Within PBEsol, a (112) slab of ZnGa2S4 (zinc thiogallate) (P-42m, No. 111) is found to have a surface energy of 0.61 J m⁻². A (001) slab of Nb4As3 (Cmcm, No. 63) was studied in r2SCAN, where its surface energy equals 1.61 J m⁻². BiVO4 (bismuth vanadate) (P21/m, No. 11) was studied in r2SCAN, where its formation energy per atom equals -2.04 eV atom⁻¹. Within r²SCAN+rVV10, CoGeNS2 (P4/mmm) is found to have a largest atom-resolved magnetic moment of 1.41 Bohr magnetons, a magnetization of 0.00 T, an abs(P(EF)) of 0.00 % and an E(lowest non-FM order) − E(FM) of -13 meV per magnetic atom. Li3Te2 (P6/mmm, No. 191) was studied in r2SCAN, where its volume per atom equals 23.1 Å³/atom. Within r²SCAN+rVV10, ScKTeS (R3m, No. 160) is found to have a formation energy per atom of -1.73 eV atom⁻¹. MoTaC (P4/nmm, No. 129) was studied in r2SCAN, where its calculated density equals 12.56 g cm⁻³, its atomization energy per atom equals 7.55 eV atom⁻¹ and its D(EF) equals 0.226 per eV per atom. Within r2SCAN, Fe2CuCsSe4 (Ccc2, No. 37) is found to have a calculated density of 4.28 g cm⁻³, a ΔE vs. competing phases of 2 meV/atom and an atomization energy per atom of 3.69 eV atom⁻¹. Within r2SCAN, CuIrSi2 (Pmc21, No. 26) is found to have a volume per atom of 13.8 Å³/atom. Within r²SCAN+U, Ni2MgO4 (Imma, No. 74) is found to have a net magnetization of 0.00 μB per atom. Within r²SCAN+rVV10, VAg2As2 (P-4m2) is found to have a calculated density of 6.80 g cm⁻³, a ΔE vs. competing phases of 332 meV/atom, an atomization energy per atom of 3.43 eV atom⁻¹ and a D(EF) of 0.36 per eV per atom. Al5GeV3SiO16 (P1, No. 1) was studied in HSE06, where its net magnetization equals 0.00 μB per atom.